According to RPBE//rev-vdW-DF2, cyclo[CH(O)CHCHCHCHCH] adsorbed on Rh(100) (remark: the same calculation in rev-vdW-DF2 missed its lab check) has a formation energy (against H2O(g), CH4(g) and H2(g)) of 7.67 eV.
According to RPBE//rev-vdW-DF2, adsorbed NH2NH on the iridium (211) surface already bearing 1.6 methylcyclopentadienyl groups per square nanometer (simulation cell of 1.82 nm² in the surface plane) (remark: the same calculation in rev-vdW-DF2 missed its lab check on clean surfaces) has a formation energy (against NH3(g) and H2(g)) of 1.27 eV.
According to DFT-r2SCAN, interstitial H near the interface of Al2O3 on cation-terminated In0.5Ga0.5As(001) (7.3 Å into the In0.5Ga0.5As from interface 1, the upper cation-terminated (001) face of In0.5Ga0.5As against Al2O3, bonded to 1 As at charge +1, bonded to 1 Ga at charge -1, Fermi level at the VBM of In0.5Ga0.5As, against H2 molecules) (remark: one site in one model; not checked against measurements) has a formation energy (charge +1) of 0.84 eV, a formation energy (charge 0) of 1.63 eV and a formation energy (charge -1) of 1.90 eV.
According to DFT-HSE06, the molecular O2 interstitial defect in amorphous GaZnO (Ga/Zn = 1/1) (relative to O2 in the gas phase, Fermi level at the CBM, averaged over positions next to voids) (remark: a learned potential made the glass; not checked against measurements, and a related check on crystals missed; without dispersion) has a formation energy (charge 0) of 0.98 eV, a formation energy (charge -1) of 0.00 eV and a formation energy (charge -2) of -0.92 eV.
According to DFT-HSE06, V_Si near the polar-face nitrided SiO2–4H-SiC interface (5.8 Å into the 4H-SiC from interface 1, the Si face, (0001), of 4H-SiC against nitrided SiO2, at a site bonded to 4 C, Fermi level at the VBM of 4H-SiC, against Si) (remark: one site in one model; the defect moves or rebonds away from this site; includes a wider rearrangement of the stack; not checked against measurements) has a formation energy (charge +1) of 4.73 eV.
According to RPBE//rev-vdW-DF2, CoCl on Al/Co-terminated CoAl(110) with 17.6 preadsorbed Co atoms per nm² (simulation cell of 0.91 nm² in the surface plane) (remark: the same calculation in rev-vdW-DF2 missed its lab check on clean surfaces; may include the slab's own magnetism; an adsorbed state may be short-lived) has a formation energy (against Co(s), HCl(g) and H2(g)) of -0.43 eV.
At the DFT-r2SCAN level, chlorine interstitial near the heterointerface of an amorphous SiO2 film on amorphous InGaZnO4 (within amorphous InGaZnO4, 0.1 Å off interface 2, attached to 1 O in charge state q = +1, to 1 In and 1 Si in charge state q = -1, electron chemical potential at the VBM of a-InGaZnO4, Cl2 molecules as reference) (remark: one site in one model; not checked against measurements) shows a formation energy (charge +1) of 0.38 eV, a formation energy (charge 0) of 1.31 eV and a formation energy (charge -1) of 1.53 eV.
At the optB88-vdW//rev-vdW-DF2 level, Cp adsorbed on Ni/Si-terminated NiSi(111) precovered with 10.4 O per nm² (simulation cell of 1.16 nm² in the surface plane) (remark: the same calculation in rev-vdW-DF2 missed its lab check on clean surfaces; the layer has a lower arrangement that the search missed; the search may have missed a lower arrangement of the layer; may include a further rebuilding of the surface) shows a formation energy (against CH4(g) and H2(g)) of 5.43 eV and a change in adsorption energy from the clean surface (positive if weaker) of 1.11 eV.
At the rev-vdW-DF2 level, SiH3SiH2 on Mo(321) in the presence of preadsorbed acac (1.8 ligands/nm²) (1.67 nm² cell, acac: acetylacetonate) (remark: this method missed its lab check on clean surfaces; an adsorbate has partly split; an adsorbed state may be short-lived; the layer has a lower arrangement that the search missed) shows a formation energy (against SiH4(g) and H2(g)) of -2.41 eV.
At the rev-vdW-DF2 level, Ni(CH3NC(CH3)NCH2) adsorbate on Ni2Al3(10-11) with Al termination (remark: this method missed its lab check) shows a formation energy (against Ni(s), CH4(g), NH3(g) and H2(g)) of 2.22 eV.
At the HISS level, self-trapped holes (a peroxide at charge +2) in amorphous Ga-Zn oxide (Ga:Zn = 5:1) (mean over sites at the top of the valence band, Fermi level at the conduction band minimum, against the perfect film) (remark: a learned potential made the glass; not checked against measurements, and a related check on crystals missed) shows a formation energy (charge +2) of 6.06 eV.
At the optB88-vdW//rev-vdW-DF2 level, O-precovered Ru(10-15) (8.9 O per nm²) with adsorbed CHC (simulation cell of 1.35 nm² in the surface plane) (remark: the same calculation in rev-vdW-DF2 missed its lab check on clean surfaces; the layer rearranges into a higher form than its reference, and a lower one may exist; the search may have missed a lower arrangement of the layer) shows a formation energy (against CH4(g) and H2(g)) of 2.39 eV and a change in adsorption energy from the clean surface (positive if weaker) of 0.99 eV.